DFT results

B16W60Zr24 metallic glass; r²SCAN (remark: a learned potential made the glass; this method failed its lab check); thermal conductivity at 600 K: 9.44 W m-1 K-1
a-N9Ni68Ta11Ti12; r²SCAN (remark: a learned potential made the glass; this method failed its lab check); thermal conductivity at 100 K: 2.01 W m-1 K-1; thermal conductivity at 150 K: 2.86 W m-1 K-1; thermal conductivity at 200 K: 3.65 W m-1 K-1; thermal conductivity at 250 K: 4.41 W m-1 K-1; thermal conductivity at 400 K: 6.68 W m-1 K-1; thermal conductivity at 500 K: 8.21 W m-1 K-1
amorphous Ni55Ta20Si15Al10; r²SCAN (remark: a learned potential made the glass; this method failed its lab check); thermal conductivity at 600 K: 8.35 W m-1 K-1
Mo38Ni10Ta52 metallic glass; r²SCAN (remark: a learned potential made the glass; some cells are partly ordered; this method failed its lab check); thermal conductivity at 100 K: 2.38 W m-1 K-1; thermal conductivity at 150 K: 3.39 W m-1 K-1; thermal conductivity at 200 K: 4.36 W m-1 K-1; thermal conductivity at 250 K: 5.31 W m-1 K-1; thermal conductivity at 400 K: 8.16 W m-1 K-1; thermal conductivity at 500 K: 10.1 W m-1 K-1
La50Ni44P6 metallic glass; r²SCAN (remark: a learned potential made the glass; this method failed its lab check); thermal conductivity at 100 K: 1.43 W m-1 K-1; thermal conductivity at 150 K: 2.03 W m-1 K-1; thermal conductivity at 200 K: 2.61 W m-1 K-1; thermal conductivity at 250 K: 3.20 W m-1 K-1; thermal conductivity at 400 K: 4.97 W m-1 K-1; thermal conductivity at 500 K: 6.16 W m-1 K-1
amorphous Ti60Si40; r²SCAN (remark: a learned potential made the glass; this method failed its lab check); thermal conductivity at 600 K: 7.88 W m-1 K-1
a-W0.6Si0.2N0.2; r²SCAN (remark: a learned potential made the glass; this method failed its lab check); thermal conductivity at 600 K: 7.31 W m-1 K-1
amorphous Mg70Cu21Au9; r²SCAN (remark: a learned potential made the glass; this method failed its lab check); thermal conductivity at 100 K: 4.50 W m-1 K-1; thermal conductivity at 150 K: 6.33 W m-1 K-1; thermal conductivity at 200 K: 7.99 W m-1 K-1; thermal conductivity at 250 K: 9.59 W m-1 K-1; thermal conductivity at 400 K: 14.7 W m-1 K-1; thermal conductivity at 500 K: 18.5 W m-1 K-1
Si12W21Zr67 metallic glass; r²SCAN (remark: a learned potential made the glass; this method failed its lab check); thermal conductivity at 100 K: 1.95 W m-1 K-1; thermal conductivity at 150 K: 2.77 W m-1 K-1; thermal conductivity at 200 K: 3.55 W m-1 K-1; thermal conductivity at 250 K: 4.31 W m-1 K-1; thermal conductivity at 400 K: 6.61 W m-1 K-1; thermal conductivity at 500 K: 8.16 W m-1 K-1
La24W76 metallic glass; r²SCAN (remark: a learned potential made the glass; the alloy has partly unmixed; this method failed its lab check); thermal conductivity at 600 K: 10.3 W m-1 K-1
amorphous La44Ti26Ca24W6; r²SCAN (remark: a learned potential made the glass; the alloy has partly unmixed; this method failed its lab check); thermal conductivity at 100 K: 1.49 W m-1 K-1; thermal conductivity at 150 K: 2.15 W m-1 K-1; thermal conductivity at 200 K: 2.81 W m-1 K-1; thermal conductivity at 250 K: 3.47 W m-1 K-1; thermal conductivity at 400 K: 5.47 W m-1 K-1; thermal conductivity at 500 K: 6.83 W m-1 K-1
Mo50Si32Ta18 metallic glass; r²SCAN (remark: a learned potential made the glass; this method failed its lab check); thermal conductivity at 100 K: 1.82 W m-1 K-1; thermal conductivity at 150 K: 2.58 W m-1 K-1; thermal conductivity at 200 K: 3.30 W m-1 K-1; thermal conductivity at 250 K: 4.01 W m-1 K-1; thermal conductivity at 400 K: 6.15 W m-1 K-1; thermal conductivity at 500 K: 7.63 W m-1 K-1
P23Zr77 metallic glass; r²SCAN (remark: a learned potential made the glass; this method failed its lab check); thermal conductivity at 100 K: 1.73 W m-1 K-1; thermal conductivity at 150 K: 2.43 W m-1 K-1; thermal conductivity at 200 K: 3.11 W m-1 K-1; thermal conductivity at 250 K: 3.78 W m-1 K-1; thermal conductivity at 400 K: 5.79 W m-1 K-1; thermal conductivity at 500 K: 7.16 W m-1 K-1
Cu24Zr76 metallic glass; r²SCAN (remark: a learned potential made the glass; this method failed its lab check); thermal conductivity at 100 K: 2.08 W m-1 K-1; thermal conductivity at 150 K: 2.93 W m-1 K-1; thermal conductivity at 200 K: 3.75 W m-1 K-1; thermal conductivity at 250 K: 4.56 W m-1 K-1; thermal conductivity at 400 K: 6.99 W m-1 K-1; thermal conductivity at 500 K: 8.63 W m-1 K-1
Mo27Pd14Ti59 metallic glass; r²SCAN (remark: a learned potential made the glass; this method failed its lab check); thermal conductivity at 600 K: 10.4 W m-1 K-1
amorphous Ti42N36Zr22; r²SCAN (remark: a learned potential made the glass; this method failed its lab check); thermal conductivity at 100 K: 1.39 W m-1 K-1; thermal conductivity at 150 K: 1.98 W m-1 K-1; thermal conductivity at 200 K: 2.53 W m-1 K-1; thermal conductivity at 250 K: 3.05 W m-1 K-1; thermal conductivity at 400 K: 4.60 W m-1 K-1; thermal conductivity at 500 K: 5.64 W m-1 K-1